Relaxed structures from a DFT study of the aqueous cleavage of the Sc-O bond of Sc(OH)2(H2O)-OSc(OH)2(H2O) (a cluster model of Sc2O3) by HF; 3 further explicit waters

They can include metastable forms and fragments. Learned potentials proposed many of the starting structures.

An intermediate (1 F, 15 H, 10 O and 2 Sc atoms, singlet), relaxed in B3LYP-D4 in a continuum of water:
28
pbc="F F F"
O -1.595 -3.369 -0.697
Sc -0.927 -1.52 -0.338
O -2.745 -1.248 1.078
O 0.244 -1.952 1.283
O -0.802 0.591 -0.008
Sc 0.832 1.8 0.438
O 0.533 3.342 -0.778
O 1.669 0.126 1.675
O 1.944 0.69 -1.146
F 0.053 2.635 2.023
O 2.879 2.654 0.954
O -2.462 -0.857 -1.936
O 0.575 -1.37 -1.723
H -2.256 -3.637 -1.348
H -3.031 -2.042 1.557
H 0.773 -2.762 1.279
H -2.711 0.08 -1.95
H 0.8 3.349 -1.708
H -1.644 1.069 -0.022
H 1.732 0.293 2.627
H 1.44 -0.165 -1.435
H 2.128 1.188 -1.956
H 2.944 3.62 1.033
H -2.646 -0.559 1.755
H 1.129 -0.746 1.567
H 3.351 2.294 1.722
H -3.297 -1.349 -1.986
H 1.087 -2.155 -1.963

The reactants' complex (1 F, 15 H, 10 O and 2 Sc atoms, singlet), relaxed in B3LYP-D4 in a continuum of water:
28
pbc="F F F"
O 2.558 0.154 -2.325
Sc -1.165 -0.545 1.776
O 0.615 -0.048 2.542
O -2.574 -1.085 3.012
O -1.223 -0.437 -0.297
Sc 0.55 -0.312 -1.439
O -0.068 -0.962 -3.195
O 1.168 -2.031 -0.562
O 1.474 0.951 0.209
F -0.229 2.958 0.206
O -0.112 1.759 -2.032
O -0.332 -2.554 1.441
O -1.744 1.565 1.662
H 3.317 0.307 -1.739
H 2.098 -2.286 -0.485
H -3.533 -1.044 2.9
H 0.313 -2.456 0.644
H -0.319 -0.407 -3.946
H -1.927 0.124 -0.656
H 0.972 1.805 0.275
H 2.887 -0.389 -3.059
H -0.908 1.821 -2.579
H -1.156 2.17 1.091
H 1.32 0.532 1.104
H -0.961 -3.253 1.205
H -0.262 2.338 -1.222
H 1.164 -0.713 2.981
H -1.923 2.04 2.487
